DFT results

## chalcopyrite MgSnAs2, point defect Al_Sn
r2SCAN+rVV10 with HSE06 band edges results
(0/-) defect level above the top of the valence band: 0.03 eV
(0/-) defect level below the bottom of the conduction band: 1.27 eV

## triclinic KC6O3NH2Cl2 in P-1, #2, (001)-oriented surface, terminated by Cl over H
r2SCAN+rVV10 results
Cl surface-atom displacement along the outward normal, referenced to the slab center: 0.00 angstrom

## monoclinic Zr3O3N2 in Cm, #8, point defect Zr_i, at the defect's most favorable μ limit
r2SCAN with HSE06 band edges results
remark: further charges may be stable
defect formation energy at mid-gap: 1.06 eV

## Mo0.062B0.938P in F-43m, #216, configurationally random alloy
DFT (r2SCAN) results
V/N: 12 Å³ per atom